First-principles data

## sodium orthoantimonate [P2/c, monoclinic]
r²SCAN results
frequency of the highest polar LO mode: 682 cm^-1

## B4 magnesium selenide
r2SCAN and r2SCAN+rVV10 results
frequency of the highest polar LO mode: 347 cm^-1

## Be2(BO3)F [R-3c]
r²SCAN results
frequency of the highest polar LO mode: 1460 cm^-1

## Sr2La2MgTi3O12 [P1, triclinic]
r²SCAN results
frequency of the highest polar LO mode: 784 cm^-1

## Sr3Pd2O6 [C2/c, monoclinic]
r²SCAN results
frequency of the highest polar LO mode: 617 cm^-1

## tin(IV) fluoride [I4/mmm, tetragonal]
r2SCAN and r2SCAN+rVV10 results
frequency of the highest polar LO mode: 726 cm^-1

## C8H10Br2MnN4O2 [C2/c]
r2SCAN+rVV10 and HSE06 results
frequency of the highest polar LO mode: 3659 cm^-1

## calcium hexafluorotitanate [Fm-3m, cubic]
r²SCAN results
remark: has imaginary modes
frequency of the highest polar LO mode: 703 cm^-1

## MgV2O4 [Cm, monoclinic]
r2SCAN+U and HSE06 results
frequency of the highest polar LO mode: 760 cm^-1

## BaSr2O3 [Immm, orthorhombic]
r²SCAN results
frequency of the highest polar LO mode: 455 cm^-1

## Lu2Si2O7 [P43212]
r²SCAN results
frequency of the highest polar LO mode: 1084 cm^-1

## Mn2VF6 [P42/mnm]
r2SCAN+U and HSE06 results
frequency of the highest polar LO mode: 519 cm^-1

## RbLaSe2 [R-3m, rhombohedral]
r2SCAN and r2SCAN+rVV10 results
frequency of the highest polar LO mode: 198 cm^-1

## BaCaO2 [Pnma, orthorhombic]
r²SCAN results
frequency of the highest polar LO mode: 506 cm^-1

## zincblende beryllium polonide
r²SCAN results
frequency of the highest polar LO mode: 459 cm^-1

## SrGe2B2O8 [Pnma, orthorhombic]
r²SCAN results
frequency of the highest polar LO mode: 1138 cm^-1